Calculated properties

Task: estimate the r²SCAN on HSE06 geometries result for a vacancy of Ga next to interstitial H in zinc-blende GaP (F-43m) (charge -1, spin 1/2, about Cs symmetry, nucleus: P with 3 Ga at 2.32 to 2.34 Å, 3.67 Å from the atom with the most spin, mean of 2 alike) (remark: the isotropic part lacks core polarization).
Answer: isotropic hfcc a(³¹P) 119 MHz and dipolar ³¹P hyperfine coupling T (A∥ = A$_{iso}$ + 2T) 19.0 MHz